First-principles data

At the r2SCAN+rVV10//rev-vdW-DF2 level, *SiCl4 → *SiCl3 + *Cl over Ru(0001) (remark: not checked against measurements) shows an energy change of the surface reaction, each species adsorbed on its own of -2.58 eV.